Computed values

hydroxylated monoclinic HfO₂(1̄11) with 2.3 terminal and 2.3 bridging OH/nm², reaction O-H* + Si2Cl6 → O-Si(SiCl3)Cl2* + HCl (first ligand exchange; SiCl3 = trichlorosilyl), 1.31 nm² supercell; HSE06-D3(BJ)//r2SCAN+rVV10 (remark: r2SCAN+rVV10 missed its lab check on barriers; a higher saddle may lie on the way; the saddle may be that of another motion); activation energy from an intermediate 0.88 eV; apparent activation energy (TS relative to the separated reactants) -1.67 eV; reverse barrier height with respect to an intermediate 1.55 eV; overall kinetic barrier for reaction and desorption (largest cumulative climb between any state and a later one) 1.39 eV
tetragonal P42/nmc HfO₂ with Pb substituting 9.38% of the cation sites and charge-compensating vacancies on 4.69% of the O sites, fully relaxed, single Hf₂₉Pb₃O₆₁ SQS; r²SCAN (remark: the same calculation in r2SCAN+rVV10 missed its lab check; the tetragonal cell is distorted, and is tetragonal only on average); total energy relative to the ferroelectric orthorhombic phase (Pca21) -8.1 meV per formula unit
freestanding (001) film of orthorhombic TiO₂ (brookite, space group Pbca) with a thickness of 4 cation layers, clean slab, indexed to a 9.2 × 5.4 × 5.1 Å bulk cell; r2SCAN+rVV10 (remark: not checked against measurements); cation layer 1 effective coordination number (layers numbered from the surface, mean of top and bottom) 4.2; cation layer 2 effective coordination number (layers numbered from the surface, mean of top and bottom) 5.6
a-In–Ga–Zn–O with cation ratio In:Ga:Zn = 2:2:1, In atom (bonded to 6 O at 2.13 to 2.33 Å), defect-free, melt-quenched sample 1; r²SCAN (remark: such values missed their lab check, which had only other elements; a learned potential made the glass; the sign means little, as η is near 1); ¹¹⁵In quadrupolar coupling constant C_Q -144 MHz; η (EFG) 0.96